## F10 Pu1 Rb4 in #83
DFT-r2SCAN results
electron density of states mass: 8.9 m_e
effective density of conduction states at 300 K: 6.7e+20 per cm³
distance to the next conduction band of its spin: 0.00 eV
distance to the conduction bottom of the other spin: 1.48 eV
hole density of states mass: 24 m_e
effective density of valence states at 300 K: 3e+21 per cm³

## brezinaite (Cr3S4)
DFT-r2SCAN results
shear modulus: 44.3 GPa
Young's modulus: 111 GPa
Poisson ratio: 0.26
density: 4.03 g/cm³
hydrostatic bulk modulus: 75.0 GPa
universal anisotropy index: 0.97
measured: density 4.12 g/cm³ (brezinaite, X-ray density)

## Ba2 Bi1 Pd2 in #71
r2SCAN+rVV10 results
mean Bader basin volume (Ba): 26.9 Å³
mean Bader basin volume (Pd): 26.0 Å³
mean Bader basin volume (Bi): 35.5 Å³

## Cl6 Ga1 Li1 U1 in #163
r2SCAN+U results
electron density of states mass: 17 m_e
effective density of conduction states at 300 K: 1.8e+21 per cm³
distance to the next conduction band of its spin: 0.00 eV
distance to the conduction bottom of the other spin: 0.93 eV
hole mass: 1.9 m_e
hole density of states mass: 1.1 m_e

## Zr5P2S4 in R-3m
r2SCAN+rVV10 results
shear modulus: 38.3 GPa
Young's modulus: 98.2 GPa
Poisson ratio: 0.28
density: 5.04 g/cm³
hydrostatic bulk modulus: 72.0 GPa
universal anisotropy index: 0.66

## La4 Ru1 Sn2 in #12
DFT-r2SCAN results
mean Bader charge (La): 1.20 e
mean Bader charge (Ru): -1.82 e
mean Bader charge (Sn): -1.49 e

## Ga1 In2 Zn1 in #123
DFT-r2SCAN results
quadrupole coupling size (Ga): 2.34 MHz
highest NQR line (Ga): 1.17 MHz

## In1 Li1 Se4 Sn1 in #82
r2SCAN + SOC results
valence split off energy: 0.36 eV
valence spin splitting: 19 meV
valence spin splitting coefficient α: 0.25 eV Å
conduction spin splitting: 0.00 meV
conduction spin splitting coefficient α: 0.07 eV Å